{"compound": "aqueous [Mn(OH)₂(H₂O)₄]⁺ ion", "system": "octahedral, quintet", "method": "ωB97M-V/SMD//B3LYP-D4 with no outer waters", "WBI of the Mn–O(hydroxide) bond": 0.59, "smallest Wiberg bond order among the Mn–OH2 bonds": 0.19, "Mn–H₂O Wiberg bond order (highest value)": 0.21}
{"compound": "[Mn(OH)(H₂O)₅]2+ (solvent: water)", "system": "octahedral, quintet", "method": "ωB97M-V/SMD//B3LYP-D4 with no outer waters", "WBI of the Mn–O(hydroxide) bond": 0.82, "smallest Wiberg bond order among the Mn–OH2 bonds": 0.20, "Mn–H₂O Wiberg bond order (highest value)": 0.26}